With DFT (PBE), we obtain for a 2D sheet of Pt4SeS7 (+0.5% biaxial strain in its plane) (remark: doubtful) an E_vac − E_VBM of 6.32 eV.